Computed values

first transition state (TS1) along the pathway by which H₃PO₄ breaks the Si–O bond of Si(OSiH₃)₂(OCH₃)-OSiH₃ (a cluster representing SiO₂) in water, 3 further explicit waters, etchant at 1 mol/L, associative path; at this point: Si-O forms / B3LYP-D4/C-PCM / Si-O distance (bond to the leaving group): 1.655 Å / magnitude of the imaginary frequency: 95 cm-1 / Si-O distance (forming bond): 2.193 Å / angle between the forming bond and the bond to the leaving group: 83 degrees